Q: What does DFT (r2SCAN) give for a monoclinic Li$_{16}$Ta$_{15}$PO$_{48}$(021) slab (Cm)?
A: The surface energy is 0.6 J/m².

Task: estimate the r2SCAN+rVV10 result for the (211) surface of AgTe3 (Im-3m).
Answer: surface energy 0.4 J/m²

Task: estimate the DFT (r2SCAN) result for an orthorhombic W$_2$CoB$_2$(112) slab (Immm) (spin-restricted).
Answer: surface energy 3.3 J/m²

Task: estimate the DFT (r2SCAN) result for a triclinic Zr$_3$Mn$_2$Ni$_4$(1-11) slab (P-1).
Answer: surface energy 1.9 J/m²

Task: estimate the DFT (r2SCAN) result for a hexagonal HfNiGa(0001) slab (P-62m) (spin-restricted).
Answer: surface energy 2.3 J/m²

Q: What does DFT (r2SCAN) give for a trigonal Sr$_{24}$Hf$_5$SnO$_{36}$(01-11) slab (P-3)?
A: The surface energy is 1.0 J/m².

Task: estimate the DFT (r2SCAN) result for the (310) surface of Mn3Pd7 (C2/m).
Answer: surface energy 1.7 J/m²

Task: estimate the DFT (r2SCAN) result for a hexagonal MgRh$_3$B$_2$(11-20) slab (P6/mmm).
Answer: surface energy 1.8 J/m²

Task: estimate the DFT (LDA) result for the (10-11) surface of Y3SiN2 (P63/mmc).
Answer: surface energy 1.5 J/m²

Task: estimate the DFT (r2SCAN) result for an orthorhombic V$_6$Si$_5$(011) slab (Ibam).
Answer: surface energy 2.3 J/m²

Task: estimate the DFT (r2SCAN) result for a tetragonal Pr$_2$ErSi$_2$(211) slab (P4/mbm).
Answer: surface energy 1.2 J/m²

Task: estimate the DFT (r2SCAN) result for a cubic Ni$_{21}$Pb$_2$P$_6$(111) slab (Fm-3m) (spin-restricted).
Answer: surface energy 1.4 J/m²

Q: What does r2SCAN+rVV10 give for the (310) surface of YHf3N4 (Pm-3m)?
A: The surface energy is 2.2 J/m².

Task: estimate the RPBE result for an orthorhombic PdSnSe$_2$(010) slab (Pmn2$_1$).
Answer: surface energy 0.1 J/m²

Q: What does DFT (r2SCAN) give for the (10-14) surface of Sc3Fe7B2 (R-3m)?
A: The surface energy is 2.4 J/m².

Task: estimate the DFT (r2SCAN) result for a triclinic LaIn$_3$Al$_8$Sb$_{12}$(100) slab (P1).
Answer: surface energy 0.6 J/m²

Q: What does r2SCAN+rVV10 give for the (100) surface of LuRh3B (Pm-3m)?
A: The surface energy is 2.6 J/m².

Q: What does DFT (r2SCAN) give for the (201) surface of Fe7Ni3 (C2/m)?
A: The surface energy is 2.4 J/m².

Task: estimate the DFT (r2SCAN) result for an orthorhombic Ba$_2$ThO$_4$(110) slab (Pbca).
Answer: surface energy 0.7 J/m²

Q: What does DFT (r2SCAN) give for a cubic Y$_{15}$MoAu$_{16}$(110) slab (Fm-3m)?
A: The surface energy is 1.1 J/m².

Task: estimate the r2SCAN+rVV10 result for a monoclinic Bi$_7$RhBr$_8$(001) slab (P2$_1$/c).
Answer: surface energy 0.2 J/m²

Task: estimate the DFT (r2SCAN) result for an orthorhombic Nd$_2$Nb$_3$Si$_4$(011) slab (Pnma).
Answer: surface energy 1.8 J/m²

Task: estimate the DFT (r2SCAN) result for a hexagonal ScRuSn(10-11) slab (P-62m).
Answer: surface energy 1.5 J/m²

Q: What does DFT (r2SCAN) give for an orthorhombic GdCo$_2$Ni$_2$B(221) slab (Cmmm)?
A: The surface energy is 2.1 J/m².

Q: What does DFT (r2SCAN) give for a tetragonal AgHg$_2$InTe$_4$(001) slab (I-42m)?
A: The surface energy is 0.1 J/m².

Q: What does DFT (r2SCAN) give for an orthorhombic TaVCo(101) slab (Amm2)?
A: The surface energy is 3.0 J/m².

Task: estimate the r2SCAN+rVV10 result for a cubic In$_{32}$GeP$_{31}$(221) slab (P-43m).
Answer: surface energy 1.1 J/m²

Q: What does DFT (r2SCAN) give for a tetragonal Ag$_2$MgGeS$_4$(101) slab (I-4)?
A: The surface energy is 0.5 J/m².

Q: What does DFT-PBEsol give for a rhombohedral HfNi$_6$Si$_4$(02-21) slab (R-3m) (spin-restricted)?
A: The surface energy is 2.0 J/m².

Q: What does r2SCAN+rVV10 give for a rhombohedral Cs$_6$SeI$_4$(01-12) slab (R-3c)?
A: The surface energy is 0.2 J/m².

Task: estimate the DFT (r2SCAN) result for a triclinic Lu$_{17}$Al$_6$WO$_{36}$(01-1) slab (P1) (remark: may be polar).
Answer: surface energy 1.6 J/m²

Q: What does DFT (r2SCAN) give for the (001) surface of orthorhombic calcium indium sulfide (CaIn$_2$S$_4$) (Imma) (remark: may be polar)?
A: The surface energy is 0.7 J/m².